Simulation summary

Q: What does rev-vdW-DF2 give for 1,3-cyclohexadiene adsorbed on Mo(111) (chd: 1,3-cyclohexadiene)?
A: The ΔZPE of adsorption is -0.07 eV, the Bader net charge Q_ads is -0.88 e, the work function change upon adsorption at one adsorbate per 1.2 nm² is -0.53 eV and the upper end of the adsorbate's harmonic vibrational spectrum is 3059 1/cm.